Computed values

Q: What does HSE06 give for SnCdSeTe (Pmmm, #47) (2 GPa)?
A: The calculated E_gap is 0.00 eV.